Relaxed structures from a DFT study of a Si vacancy near the interface of HfO2/SiO2 on Si(110)

They can include metastable forms and reference structures, such as a clean host or a free molecule. Learned potentials proposed many of the starting structures, and made any amorphous part.

A periodic cell (H4Hf34O130Si121, charge +2), relaxed in r2SCAN:
289
Lattice="10.8885 0 0 0 11.549 0 -0.6497 0.8591 35.8661" pbc="T T T"
Si 2.493 5.889 0.009
Si 6.806 8.036 0.234
Si 2.564 9.923 0.189
Si 6.818 4.017 0.343
Si 8.099 6.038 0.28
Si 1.244 7.947 0.256
Si 7.985 10.107 0.369
Si 1.266 0.29 0.545
Si 2.644 2.18 0.475
Si 6.581 0.455 0.582
Si 8.216 2.138 0.581
Si 1.213 4.02 0.595
Si 4.306 5.985 1.618
Si 10.782 7.932 2.243
Si 5.377 7.993 2.153
Si 3.892 9.842 2.182
Si 5.408 4.051 2.298
Si 9.41 6.001 2.298
Si 9.378 9.905 2.315
Si 5.215 0.235 2.422
Si 3.947 2.202 2.401
Si 10.809 0.237 2.452
Si 9.59 2.247 2.488
Si 0.066 4.222 2.604
Si 8.042 6.013 4.212
Si 6.607 7.877 4.168
Si 2.609 9.844 4.192
Si 7.997 9.8 4.227
Si 6.677 0.21 4.253
Si 1.253 0.264 4.319
Si 8.043 2.149 4.263
Si 2.603 2.234 4.323
Si 6.694 4.095 4.257
Si 1.023 8.152 4.253
Si 1.491 4.333 4.564
Si 3.65 5.776 6.019
Si 5.112 7.746 6.001
Si 5.25 4.024 6.126
Si 3.932 9.778 6.139
Si 10.73 0.202 6.177
Si 3.961 2.072 6.204
Si 9.393 2.156 6.197
Si 9.348 5.981 6.171
Si 10.716 7.888 6.217
Si 9.337 9.839 6.162
Si 5.315 11.694 6.165
Si 10.767 4.097 6.281
Si 6.504 7.822 7.97
Si 2.564 2.11 8.107
Si 7.99 2.127 8.109
Si 6.601 4.049 8.071
Si 2.529 5.92 8.107
Si 7.955 5.969 8.059
Si 1.223 7.895 8.11
Si 7.917 9.748 8.061
Si 2.578 9.811 8.081
Si 1.212 11.728 8.059
Si 6.633 11.739 8.091
Si 1.173 4.019 8.234
Si 9.379 5.986 9.934
Si 5.221 7.865 9.946
Si 10.643 11.697 9.868
Si 9.361 2.107 10.044
Si 5.287 4.007 10.025
Si -0.168 7.901 10
Si 9.293 9.779 9.987
Si 5.262 11.735 10.012
Si 3.877 2.116 10.054
Si 10.679 4.049 10.134
Si 3.9 5.914 10.055
Si 3.895 9.815 10.053
Si 6.833 4.01 11.826
Si 8.063 5.986 11.834
Si 6.674 7.866 11.777
Si 1.071 11.708 11.756
Si 2.322 2.142 11.855
Si 1.218 7.854 11.901
Si 6.644 11.753 11.904
Si 8.082 2.039 12.016
Si 2.516 5.92 12.004
Si 2.496 9.829 11.986
Si 8.009 9.802 11.974
Si 0.996 4.057 12.172
Si 5.333 4.078 13.538
Si 5.114 0.43 13.647
Si 3.779 2.331 13.609
Si 5.359 7.992 13.682
Si -0.152 11.708 13.725
Si 4.039 6.001 13.82
Si 9.256 5.991 13.843
Si -0.085 7.767 13.822
Si 4.07 9.913 13.78
Si 9.482 9.676 13.876
Si 9.198 1.891 14.149
Si 10.423 3.982 14.195
O 1.231 11.867 14.658
H 5.787 0.744 14.91
H 8.254 6.203 14.923
O 6.371 8.325 14.92
O 3.234 2.778 15.124
O 5.588 3.931 15.197
O 0.847 7.784 15.2
O 3.472 5.463 15.295
O 8.75 9.312 15.306
O 8.198 1.469 15.4
O 3.852 9.654 15.393
O 0.256 4.23 15.669
Si 4.065 4.016 15.864
Si 7.256 9.214 15.944
O 6.823 10.777 16.072
Si 1.25 11.537 16.238
O 0.432 10.145 16.349
Si 7.586 0.562 16.638
Si 0.913 8.616 16.587
Si 3.436 9.902 16.925
O 2.703 11.35 16.904
O 0.493 1.148 16.998
Si -0.131 4.504 17.216
O 2.4 8.679 17.221
O 9.401 5.388 17.345
O 7.148 8.469 17.345
O 4.018 3.902 17.44
O 6.499 1.391 17.524
O 8.773 11.624 17.62
O -0.087 8.028 17.674
O 10.409 3.161 18.034
O 1.066 5.261 17.997
O 4.526 9.928 18.113
Si 0.467 1.919 18.402
O 7.039 5.878 18.622
Si 8.629 5.751 18.702
O 1.926 2.3 19.005
Si 6.493 1.793 19.111
O 8.969 7.324 19.162
Hf 6.835 7.922 19.198
Si 10.462 8.003 19.239
O 7.29 3.159 19.322
Hf 3.637 3.712 19.374
Hf 9.103 11.128 19.497
O -0.123 0.997 19.629
Si 1.253 5.557 19.608
O 4.759 7.898 19.66
Si 4.218 9.476 19.67
O 4.986 2.048 19.751
O 2.839 5.587 19.845
O 7.7 9.617 19.867
O 7.245 0.603 19.965
O 0.59 6.999 19.981
O 10.367 9.447 19.961
O 8.99 4.974 20.077
O 2.721 9.804 20.124
O 0.576 4.375 20.469
O 5.017 4.768 20.505
Hf 6.994 4.537 20.723
O 5.222 10.107 20.763
O 6.698 6.71 21.002
Hf 1.607 1.446 21.07
O 2.983 2.952 21.143
Hf 4.481 6.631 21.42
O 9.026 11.289 21.528
Hf 6.907 10.756 21.614
O 3.175 12.024 21.793
Hf 10.095 4.656 21.921
Hf 4.585 2.101 21.987
O 6.392 3.047 22.048
O 3.083 7.96 22.014
O 0.717 11.192 21.984
O 9.547 7.431 22.071
Hf 2.485 9.99 22.144
Hf 9.993 9.422 22.222
O 8.075 5.017 22.527
O 7.796 9.196 22.58
O 5.657 12.007 22.622
O 9.442 2.864 22.669
O 1.009 2.158 22.816
O 3.395 5.568 22.793
Hf 7.737 7.118 22.805
O 0.941 8.775 22.944
O 0.516 5.539 22.995
O 5.603 7.394 23.094
Hf 10.132 0.873 23.221
Hf 1.777 6.973 23.452
O 3.753 2.89 23.72
Hf 7.581 2.909 23.738
O 3.786 10.013 23.757
O 8.23 0.969 23.89
O 9.781 10.479 23.881
O 5.986 4.687 24.43
Hf 4.018 4.831 24.529
Hf 4.881 8.485 24.614
O 6.296 10.118 24.609
Hf 4.98 11.671 24.569
Hf 1.904 2.293 24.727
O 8.339 6.761 24.749
O 6.045 1.882 24.781
O 3.329 7.114 24.834
O 0.18 1.138 25
O 3.135 0.765 25.242
O 2.079 4.277 25.262
O 0.678 6.821 25.358
Hf 8.284 10.542 25.397
O 7.965 3.521 25.636
Hf 7.158 5.45 25.997
O 5.864 7.078 25.992
O 9.767 9.261 26.023
Hf 9.797 7.372 26.116
O 8.847 12.037 26.492
O 3.893 5.413 26.645
O 4.518 9.233 26.599
O 5.292 11.803 26.629
Hf 6.458 2.346 26.723
Hf 1.75 5.685 26.787
O 1.596 2.042 26.86
O 7.383 9.783 27.043
Hf -0.12 12.058 27.033
O 4.401 2.562 27.157
O 8.582 6.152 27.321
Hf 3.26 0.789 27.38
O 6.227 4.282 27.381
O 1.73 10.84 27.352
O 0.139 4.666 27.541
Hf 4.466 7.333 27.456
O 2.452 7.552 27.606
Hf 5.753 10.191 27.904
O -0.12 7.413 27.984
Hf 1.121 9.052 28.232
Hf 4.392 4.17 28.395
O -0.425 1.739 28.482
O 6.776 1.695 28.537
O 2.455 4.563 28.463
O -0.512 10.448 28.471
Hf 1.04 3.04 28.651
Hf 9.778 5.673 28.944
O 5.376 8.493 28.941
O 4.903 6.046 29.028
O 4.298 11.422 28.992
O 2.643 1.837 29.229
O 7.994 11.296 29.597
O 8.263 4.614 29.703
Si 9.452 10.619 29.794
Si 7.288 1.166 29.957
O 0.192 4.32 30.102
O 1.738 9.034 30.055
O 4.67 3.286 30.312
O 9.11 9.15 30.279
Hf 4.103 1.129 30.542
O 8.342 2.176 30.63
O 9.751 6.73 30.64
Hf 5.353 7.207 30.624
O 6.023 0.909 30.926
O 10.328 11.439 30.88
Si 8.176 3.737 31.044
O 7.214 7.481 31.103
Si 8.772 7.875 31.18
O 3.982 8.389 31.367
Si 2.39 8.5 31.445
O 0.429 2.279 31.615
Si 0.049 3.864 31.657
Si 5.197 4.048 31.689
O 4.805 5.587 31.716
O 1.753 7.045 31.799
O 6.795 3.911 31.861
Si -0.253 0.878 32.093
O 9.397 4.066 32.094
O 3.248 11.781 32.076
O 1.107 4.633 32.619
O 9.045 8.346 32.721
O 1.998 9.478 32.675
O 4.469 3.113 32.837
O 9.276 1.163 32.933
Si 1.298 6.181 33.063
Si 2.252 11.02 33.083
O 0.808 11.738 33.096
O -0.126 6.619 33.684
Si 9.627 7.688 34.041
O 2.336 6.403 34.328
Si 4.43 3.095 34.446
Si 9.014 1.244 34.502
O 2.761 10.99 34.653
O 8.473 6.903 34.874
H 5.268 8.86 34.901
O 8.183 2.57 34.967
O 2.896 3.1 34.965
O 5.184 4.455 34.961
O -0.604 8.841 34.988
O 8.272 11.414 34.96
O 5.147 1.761 35.056
O -0.447 1.397 35.213
H -0.511 4.711 35.441

A periodic cell (H4Hf34O130Si121, charge +1, net moment 1 μB), relaxed in r2SCAN:
289
Lattice="10.8885 0 0 0 11.549 0 -0.6497 0.8591 35.8661" pbc="T T T"
H 0.028 3.826 0.073
Si 2.515 5.845 0.102
Si 6.784 8.03 0.243
Si 2.566 9.86 0.233
Si 8.061 5.996 0.267
Si 1.232 7.878 0.304
Si 2.711 2.106 0.426
Si 6.827 3.962 0.365
Si 8.011 10.057 0.353
Si 1.284 0.244 0.568
Si 6.651 0.424 0.607
Si 8.3 2.149 0.626
Si 1.33 3.956 0.793
Si 4.136 5.969 1.815
Si 5.373 7.936 2.142
Si 3.898 9.78 2.217
Si 4.011 2.149 2.345
Si 5.411 4.053 2.277
Si 9.296 6.062 2.294
Si 10.775 7.879 2.291
Si 9.335 9.843 2.306
Si 5.243 0.171 2.413
Si 10.787 0.168 2.447
Si 9.672 2.275 2.576
Si 0.844 3.719 3.071
Si 2.452 2.088 4.09
Si 8.027 5.991 4.249
Si 6.592 7.898 4.158
Si 2.56 9.61 4.195
Si 7.983 9.812 4.241
Si 6.674 0.234 4.258
Si 8.056 2.183 4.285
Si 6.655 4.088 4.256
Si 1.067 7.728 4.3
Si 1.261 11.601 4.282
Si 1.581 5.388 4.709
Si 5.12 7.763 6.022
Si 5.209 0.222 6.105
Si 10.727 0.262 6.14
Si 3.791 2.163 6.072
Si 5.21 4.032 6.123
Si 3.665 5.806 6.061
Si 3.909 9.788 6.109
Si 9.486 2.29 6.157
Si 9.29 6.093 6.234
Si 10.64 8.007 6.219
Si 9.297 9.922 6.19
Si -0.059 4.332 6.258
Si 1.195 0.217 8.031
Si 6.574 0.282 8.037
Si 6.474 7.88 7.99
Si 7.848 9.834 8.048
Si 2.518 2.166 8.066
Si 8.017 2.192 8.066
Si 6.571 4.06 8.059
Si 7.886 6.011 8.089
Si 1.187 7.934 8.088
Si 2.561 9.842 8.068
Si 1.166 4.097 8.241
Si 2.538 5.983 8.151
Si 9.349 6.022 9.932
Si 10.633 11.737 9.855
Si 5.236 0.257 9.982
Si 9.348 2.14 10.026
Si 3.839 2.172 10.023
Si 5.269 4.047 10.022
Si 5.198 7.923 9.967
Si 10.685 7.948 9.979
Si 9.258 9.834 9.963
Si 3.877 9.871 10.039
Si 10.654 4.092 10.125
Si 3.892 5.965 10.084
Si 1.057 11.749 11.746
Si 2.303 2.189 11.844
Si 6.815 4.041 11.823
Si 8.044 6.022 11.838
Si 6.663 7.906 11.785
Si 1.195 7.9 11.879
Si 6.618 11.798 11.878
Si 8.068 2.074 12.003
Si 2.491 5.966 12.017
Si 2.476 9.877 11.975
Si 7.987 9.851 11.959
Si 0.975 4.095 12.163
Si 5.312 4.112 13.533
Si 5.095 0.462 13.629
Si 3.765 2.36 13.599
Si 5.338 8.026 13.682
Si -0.164 11.733 13.717
Si 4.018 6.03 13.826
Si 9.246 6.021 13.842
Si -0.105 7.805 13.8
Si 4.053 9.943 13.762
Si 9.46 9.71 13.856
Si 9.19 1.915 14.135
Si 10.407 4.011 14.186
O 1.217 11.872 14.665
H 5.806 0.745 14.879
H 8.255 6.248 14.931
O 6.334 8.347 14.943
O 3.218 2.805 15.123
O 5.575 3.955 15.196
O 0.83 7.825 15.183
O 3.463 5.493 15.313
O 8.728 9.344 15.293
O 8.198 1.486 15.401
O 3.821 9.702 15.383
O 0.247 4.238 15.67
Si 4.054 4.038 15.858
Si 7.242 9.235 15.939
O 6.808 10.795 16.096
Si 1.232 11.553 16.243
O 0.406 10.168 16.381
Si 7.582 0.583 16.631
Si 0.898 8.637 16.576
Si 3.419 9.922 16.916
O 2.678 11.368 16.93
O 0.481 1.173 17.001
Si -0.13 4.513 17.212
O 2.386 8.694 17.212
O 7.157 8.486 17.346
O 4.011 3.914 17.442
O 9.403 5.399 17.352
O 6.498 1.412 17.527
O 8.766 11.647 17.627
O -0.091 8.026 17.666
O 1.07 5.267 17.998
O 10.409 3.181 18.052
O 4.512 9.932 18.106
Si 0.465 1.934 18.407
O 7.042 5.883 18.629
Si 8.631 5.757 18.707
O 1.926 2.308 19.013
Si 6.496 1.8 19.112
O 8.97 7.331 19.169
Hf 6.839 7.931 19.186
Si 10.465 8.009 19.23
O 7.297 3.164 19.332
Hf 3.637 3.714 19.367
Hf 9.108 11.138 19.491
O -0.121 1.007 19.636
Si 1.256 5.565 19.606
O 4.762 7.901 19.658
Si 4.215 9.478 19.661
O 4.99 2.053 19.754
O 2.841 5.591 19.851
O 7.704 9.623 19.867
O 7.247 0.61 19.968
O 0.592 7.008 19.978
O 10.37 9.452 19.957
O 8.99 4.982 20.085
O 2.72 9.798 20.129
O 0.579 4.387 20.475
O 5.019 4.769 20.506
Hf 6.995 4.542 20.727
O 5.222 10.113 20.752
O 6.697 6.713 21.006
Hf 1.612 1.448 21.073
O 2.988 2.951 21.148
Hf 4.485 6.631 21.416
O 9.03 11.291 21.528
Hf 6.91 10.753 21.603
O 3.18 12.021 21.791
Hf 10.097 4.664 21.923
Hf 4.589 2.096 21.986
O 3.087 7.957 22.017
O 0.722 11.189 21.986
O 6.394 3.046 22.052
O 9.551 7.428 22.074
Hf 2.491 9.987 22.146
Hf 9.997 9.42 22.215
O 8.075 5.017 22.533
O 7.799 9.195 22.574
O 5.664 12.001 22.624
O 9.452 2.866 22.669
O 1.019 2.148 22.828
O 3.403 5.565 22.798
Hf 7.737 7.12 22.804
O 0.945 8.772 22.945
O 0.522 5.54 23
O 5.606 7.394 23.101
Hf 10.14 0.87 23.225
Hf 1.786 6.971 23.454
O 3.76 2.88 23.726
Hf 7.588 2.908 23.737
O 3.795 10.007 23.761
O 8.242 0.972 23.899
O 9.784 10.473 23.878
O 5.991 4.681 24.432
Hf 4.023 4.822 24.532
Hf 4.886 8.479 24.624
O 6.306 10.109 24.614
Hf 4.996 11.664 24.575
Hf 1.918 2.276 24.74
O 8.344 6.761 24.749
O 6.053 1.877 24.783
O 3.334 7.111 24.838
O 0.192 1.119 25.008
O 3.151 0.747 25.253
O 2.088 4.26 25.27
O 0.69 6.806 25.361
Hf 8.296 10.526 25.399
O 7.975 3.515 25.635
Hf 7.167 5.444 25.996
O 5.871 7.068 25.998
O 9.789 9.252 26.019
Hf 9.81 7.363 26.113
O 8.859 12.015 26.5
O 3.9 5.404 26.648
O 4.533 9.223 26.616
O 5.319 11.789 26.638
Hf 6.469 2.338 26.724
Hf 1.76 5.669 26.796
O 1.612 2.017 26.871
O 7.397 9.746 27.036
Hf -0.104 12.031 27.04
O 4.411 2.545 27.16
O 8.597 6.138 27.315
Hf 3.279 0.766 27.395
O 6.234 4.274 27.376
O 1.743 10.818 27.377
O 0.157 4.637 27.543
Hf 4.48 7.321 27.47
O 2.468 7.536 27.621
Hf 5.782 10.173 27.92
O -0.102 7.389 27.976
Hf 1.13 9.026 28.256
Hf 4.406 4.151 28.401
O -0.411 1.716 28.483
O 6.786 1.708 28.544
O 2.47 4.537 28.464
O -0.512 10.414 28.477
Hf 1.056 3.013 28.669
Hf 9.793 5.645 28.939
O 4.918 6.026 29.034
O 5.401 8.474 28.955
O 4.318 11.403 29.004
O 2.656 1.806 29.241
O 7.977 11.27 29.555
O 8.292 4.565 29.68
Si 9.433 10.588 29.789
Si 7.296 1.146 29.951
O 0.223 4.312 30.106
O 1.711 8.972 30.087
O 4.686 3.259 30.307
O 9.066 9.128 30.28
Hf 4.115 1.105 30.567
O 8.363 2.137 30.628
O 9.75 6.713 30.616
Hf 5.36 7.173 30.643
O 6.039 0.883 30.927
O 10.291 11.417 30.875
Si 8.205 3.702 31.032
O 7.219 7.442 31.141
Si 8.777 7.846 31.191
O 3.962 8.326 31.366
Si 2.371 8.446 31.482
O 0.437 2.246 31.574
Si 0.075 3.836 31.658
Si 5.223 4.011 31.688
O 4.816 5.546 31.719
O 6.823 3.895 31.837
O 1.724 7.007 31.871
Si -0.254 0.855 32.083
O 9.419 4.04 32.08
O 3.273 11.743 32.097
O 1.128 4.579 32.638
O 9.105 8.303 32.719
O 2.014 9.448 32.696
O 4.532 3.046 32.824
O 9.295 1.165 32.941
Si 1.284 6.121 33.133
Si 2.261 10.99 33.103
O 0.819 11.705 33.056
O -0.168 6.501 33.729
Si 9.629 7.628 34.061
Si 4.483 3.031 34.441
O 2.307 6.346 34.397
Si 9.063 1.218 34.522
O 2.74 10.959 34.677
O 2.929 2.981 34.891
O 8.422 6.89 34.852
H 5.252 8.811 34.906
O 8.263 2.55 35.015
O 5.2 4.401 34.964
O -0.584 8.771 34.997
O 8.316 11.387 34.959
O 5.237 1.728 35.064
O -0.374 1.339 35.183

A periodic cell (H4Hf34O130Si121), relaxed in r2SCAN:
289
Lattice="10.8885 0 0 0 11.549 0 -0.6497 0.8591 35.8661" pbc="T T T"
Si 2.439 5.943 0.098
Si 8.088 6.101 0.328
Si 1.188 7.998 0.29
Si 6.763 8.081 0.302
Si 2.559 9.95 0.252
Si 6.789 4.083 0.425
Si 7.887 10.179 0.427
Si 2.582 2.253 0.549
Si 1.258 0.32 0.597
Si 1.134 4.085 0.609
Si 6.546 0.574 0.69
Si 8.237 2.245 0.673
Si 3.912 6.033 2.014
Si 5.314 7.964 2.182
Si 3.915 9.883 2.225
Si 5.308 4.127 2.309
Si 9.443 6.089 2.297
Si 10.719 8.082 2.254
Si 9.336 10.007 2.3
Si 10.798 0.317 2.501
Si 5.099 0.359 2.496
Si 3.751 2.334 2.579
Si 9.668 2.384 2.574
Si 0.22 4.426 2.71
Si 2.292 5.857 3.817
Si 6.672 4.085 4.229
Si 8.062 5.986 4.196
Si 1.185 7.93 4.152
Si 6.628 7.877 4.15
Si 2.595 9.808 4.196
Si 7.975 9.818 4.216
Si 6.654 0.23 4.252
Si 8.039 2.156 4.271
Si 1.245 0.19 4.368
Si 2.267 2.302 4.55
Si 3.729 5.832 5.92
Si 0.101 3.739 6.041
Si 9.547 5.773 6.021
Si 5.19 7.759 6.01
Si 5.278 0.163 6.149
Si 5.251 4.026 6.107
Si 10.759 7.794 6.103
Si 9.337 9.694 6.144
Si 3.952 9.761 6.116
Si 9.386 2.027 6.202
Si 3.909 2.096 6.205
Si 10.694 11.613 6.188
Si 8.089 5.84 7.939
Si 6.604 7.726 7.927
Si 6.634 3.986 8.028
Si 2.558 5.867 8.005
Si 1.232 7.823 8.03
Si 7.928 9.69 8.033
Si 1.23 11.662 8.039
Si 2.605 2.038 8.146
Si 7.992 2.055 8.106
Si 1.224 3.934 8.116
Si 2.594 9.743 8.055
Si 6.626 11.675 8.068
Si 9.42 5.911 9.873
Si -0.138 7.838 9.941
Si 5.278 7.768 9.899
Si 9.325 9.719 9.949
Si 10.679 11.638 9.859
Si 9.396 2.044 10.011
Si -0.164 3.985 10.044
Si 5.323 3.952 9.993
Si 3.912 5.842 9.979
Si 3.936 9.726 10.009
Si 5.287 11.66 10
Si 3.924 2.046 10.071
Si 1.119 11.647 11.737
Si 6.858 3.95 11.802
Si 8.101 5.92 11.777
Si 6.704 7.791 11.754
Si 2.364 2.088 11.865
Si 1.239 7.79 11.859
Si 8.038 9.735 11.936
Si 2.529 9.756 11.948
Si 6.682 11.685 11.878
Si 8.111 1.984 11.982
Si 2.549 5.866 11.95
Si 1.031 3.997 12.108
Si 5.368 4.027 13.523
Si 5.146 0.364 13.617
Si 3.822 2.269 13.612
Si 5.386 7.937 13.658
Si 4.093 9.848 13.738
Si -0.125 11.646 13.694
Si 4.069 5.938 13.777
Si 9.289 5.935 13.789
Si -0.063 7.719 13.785
Si 9.5 9.62 13.837
Si 9.23 1.839 14.109
Si 10.452 3.934 14.147
O 1.244 11.804 14.661
H 5.83 0.624 14.886
H 8.282 6.149 14.868
O 6.373 8.283 14.928
O 3.285 2.715 15.144
O 5.627 3.897 15.196
O 0.847 7.751 15.191
O 3.492 5.414 15.267
O 8.766 9.278 15.285
O 8.239 1.425 15.39
O 3.854 9.624 15.368
O 0.256 4.19 15.655
Si 4.1 3.979 15.84
Si 7.278 9.174 15.921
O 6.852 10.734 16.112
Si 1.259 11.493 16.235
O 0.431 10.111 16.386
Si 7.613 0.538 16.621
Si 0.921 8.578 16.572
Si 3.447 9.859 16.893
O 2.709 11.306 16.913
O 0.516 1.116 17.001
Si -0.13 4.469 17.191
O 2.412 8.636 17.207
O 9.404 5.357 17.349
O 7.177 8.431 17.337
O 4.047 3.894 17.432
O 6.53 1.377 17.519
O 8.793 11.618 17.633
O -0.063 7.983 17.68
O 10.415 3.133 18.03
O 1.061 5.223 17.997
O 4.533 9.884 18.095
Si 0.481 1.896 18.391
O 7.047 5.852 18.642
Si 8.639 5.729 18.703
O 1.938 2.291 19.003
Si 6.509 1.779 19.1
O 8.975 7.305 19.165
Hf 6.846 7.91 19.178
Si 10.475 7.976 19.236
O 7.301 3.147 19.332
Hf 3.651 3.696 19.347
Hf 9.121 11.112 19.492
O -0.104 0.983 19.634
Si 1.249 5.519 19.603
O 5.001 2.035 19.747
O 4.767 7.883 19.669
Si 4.22 9.46 19.653
O 2.836 5.559 19.839
O 7.707 9.603 19.864
O 7.258 0.593 19.965
O 0.581 6.958 19.993
O 10.377 9.421 19.964
O 8.999 4.962 20.087
O 2.725 9.787 20.119
O 0.58 4.34 20.48
O 5.019 4.758 20.505
Hf 6.997 4.531 20.723
O 5.22 10.11 20.743
O 6.698 6.698 21.011
Hf 1.609 1.455 21.069
O 2.993 2.946 21.138
Hf 4.485 6.621 21.419
O 9.03 11.28 21.53
Hf 6.904 10.75 21.596
O 3.175 12.02 21.783
Hf 10.098 4.646 21.923
Hf 4.587 2.097 21.984
O 3.083 7.952 22.014
O 0.72 11.189 21.99
O 6.393 3.044 22.058
O 9.545 7.43 22.085
Hf 2.488 9.987 22.134
Hf 9.99 9.418 22.224
O 8.077 5.011 22.536
O 7.787 9.193 22.576
O 5.658 11.998 22.624
O 9.445 2.858 22.677
O 1.013 2.153 22.826
O 3.395 5.565 22.802
Hf 7.731 7.116 22.806
O 0.942 8.774 22.941
O 0.518 5.537 22.995
O 5.6 7.398 23.098
Hf 10.135 0.866 23.227
Hf 1.778 6.973 23.452
O 3.75 2.886 23.725
Hf 7.582 2.91 23.747
O 3.786 10.018 23.753
O 8.236 0.972 23.904
O 9.776 10.472 23.887
O 5.976 4.694 24.438
Hf 4.008 4.828 24.54
Hf 4.878 8.49 24.618
O 6.293 10.124 24.622
Hf 4.977 11.675 24.578
Hf 1.9 2.292 24.741
O 6.043 1.884 24.783
O 8.329 6.768 24.755
O 3.323 7.125 24.835
O 0.178 1.135 25.009
O 3.131 0.767 25.257
O 2.069 4.277 25.27
O 0.67 6.819 25.361
Hf 8.282 10.55 25.411
O 7.951 3.529 25.645
Hf 7.147 5.462 26.008
O 5.853 7.09 26
O 9.758 9.265 26.039
Hf 9.793 7.375 26.125
O 8.847 12.044 26.503
O 4.509 9.25 26.599
O 5.291 11.824 26.64
Hf 6.433 2.362 26.733
O 3.878 5.424 26.653
Hf 1.741 5.689 26.799
O 1.582 2.053 26.878
O 7.37 9.797 27.053
Hf -0.124 12.078 27.055
O 4.382 2.583 27.167
O 8.574 6.158 27.323
Hf 3.249 0.803 27.402
O 6.208 4.3 27.388
O 1.719 10.854 27.37
Hf 4.447 7.347 27.463
O 0.133 4.678 27.559
O 2.435 7.565 27.611
Hf 5.74 10.204 27.918
O -0.135 7.427 27.988
Hf 1.096 9.066 28.257
Hf 4.386 4.183 28.43
O -0.445 1.77 28.491
O 2.449 4.568 28.474
O 10.37 10.484 28.503
O 6.76 1.748 28.553
Hf 1.023 3.06 28.692
O 5.354 8.508 28.941
Hf 9.76 5.689 28.97
O 4.883 6.065 29.035
O 4.288 11.441 29.003
O 2.625 1.844 29.242
O 7.968 11.332 29.581
O 8.243 4.63 29.711
Si 9.426 10.658 29.82
Si 7.268 1.198 29.97
O 0.183 4.36 30.123
O 1.709 9.036 30.07
O 9.074 9.184 30.276
O 4.63 3.305 30.353
Hf 4.081 1.145 30.575
O 8.319 2.204 30.649
O 9.72 6.772 30.63
Hf 5.324 7.227 30.646
O 6.004 0.927 30.932
O 10.263 11.492 30.917
Si 8.151 3.765 31.066
O 7.189 7.507 31.09
Si 8.744 7.914 31.194
O 3.957 8.424 31.362
Si 2.363 8.524 31.479
O 0.388 2.321 31.62
Si 0.032 3.912 31.692
Si 5.16 4.071 31.74
O 4.777 5.614 31.719
O 1.739 7.071 31.841
O 6.763 3.938 31.865
Si -0.301 0.929 32.141
O 9.371 4.117 32.1
O 3.229 11.807 32.096
O 1.088 4.677 32.649
O 9.013 8.388 32.719
O 1.975 9.525 32.679
O 4.435 3.171 32.9
O 9.248 1.235 32.992
Si 1.266 6.23 33.128
Si 2.229 11.058 33.125
O 0.791 11.785 33.094
O -0.195 6.646 33.656
Si 9.59 7.739 34.059
O 2.284 6.484 34.386
Si 4.43 3.193 34.529
Si 8.964 1.285 34.576
O 2.731 11.031 34.679
O 8.417 6.974 34.871
H 5.257 8.876 34.944
O 5.217 4.554 34.964
O -0.606 8.902 34.951
O 8.117 11.502 34.965
O 5.168 1.869 35.118
O 8.217 2.651 35.057
O 2.91 3.204 35.078
O -0.48 1.304 35.259
H -0.632 4.748 35.505
